formula	symmetry	theory	formation energy [eV per atom]
TaRu3AlZn	I4/mmm	MACE-MPA-0 (machine-learned potential)	-0.4